At the harmonic transition-state theory on optB88-vdW//rev-vdW-DF2 level, the surface reaction Ir(cyclo[C(CH2)CHCHCHCH])(chd)(ads) → Ir(chd)(ads) + cyclo[C(CH2)CHCHCHCH](ads) on Ir(211) (chd: 1,3-cyclohexadiene) (remark: the same calculation in rev-vdW-DF2 missed its lab check on barriers; an earlier saddle may be higher) shows a log10 kb (s⁻¹ per site, unit coverages) at 300 °C of 4.8.